Within DFT-r2SCAN, the Σ85 (920)[001] symmetric tilt grain boundary in fcc Cu is found to have a minimum Cu–Cu separation of 2.31 Å.